First-principles data

CaLaGe in P-62m by r2SCAN => maximum ρλ over the transport axes 168 ×10⁻¹⁶ Ω m², degree of transport spin polarisation 78 %
Hf3Pd2Zn4 in C2/m by r2SCAN => mean net atomic charge of Hf from Bader analysis 1.31 e, mean net atomic charge of Pd from Bader analysis -1.23 e, mean net atomic charge of Zn from Bader analysis -0.36 e
Hf4ON in P21/c by HSE06 => calculated band gap 0.00 eV
C22H30MgO10 in P-1 by r2SCAN+rVV10 => nearest-neighbour H–O distance 0.97 Å, nearest-neighbour H–C distance 1.09 Å, nearest-neighbour C–O distance 1.22 Å, smallest carbon–carbon separation d_min 1.42 Å, nearest-neighbour Mg–O distance 2.02 Å
Na2UO2Cl4 in C2/m by r2SCAN+rVV10 => valence-band hole effective mass at an angle of 4° to c 4.3 m₀, hole eff. mass (b direction) 12 m₀, effective mass of holes at 4° to the bc-plane normal 24 m₀
SrNiRhGe2 in I-4m2 by r2SCAN => unsigned quadrupole coupling constant (QCC) of Ge 35.3 MHz, Ge NQR frequency ν_NQR (highest line) 5.74 MHz
NaAg2SbBr8 in P2/m by r2SCAN+rVV10 => J_s 0.021 T, spin polarisation P(E_F) -30 %
Y2Sc4Ga3N3 in C2/c by r2SCAN => number of electrons in occupied 4p states per Ga atom 2.4, band center ε_4p − E_F of occupied Ga states -2.25 eV, number of electrons in occupied 2p states per N atom 4.2, band center ε_2p − E_F of occupied N states -3.90 eV
C14H24Cu2O18 in P-1 by r2SCAN+rVV10 => C24 1.5 GPa, C25 -1.1 GPa, C26 -2.7 GPa, C34 -0.4 GPa, C35 1.4 GPa, C36 1.1 GPa
Ta2CrB2 in P4/mbm by r2SCAN => Im ε_inter at ħω = 3 eV 17, Im ε_inter at ħω = 5 eV 12
Ta2O3(SeO4)2 in R-3m by r2SCAN+rVV10 => electron effective mass 0.77 m₀
Rb2BiWO4(PO4) in Ibca by r2SCAN => C44 11.0 GPa, C55 8.6 GPa, C66 24.0 GPa
Sc4AgZn3 in R-3m by r2SCAN => E_f -0.37 eV/atom
BaCaGa3 in Cmcm by r2SCAN => Im ε_inter at ħω = 3 eV 9.7, Im ε_inter at ħω = 5 eV 6.8
K3LiZn2F8 in P-3m1 by r2SCAN => calculated minimum direct band gap 5.57 eV
Ti8CN7 in Fm-3m by r2SCAN => number of electrons in occupied 3d states per Ti atom 2.5, band center ε_3d − E_F of occupied Ti states -4.09 eV, number of electrons in occupied 2p states per C atom 3.4, band center ε_2p − E_F of occupied C states -4.14 eV, number of electrons in occupied 2p states per N atom 4.2, band center ε_2p − E_F of occupied N states -5.44 eV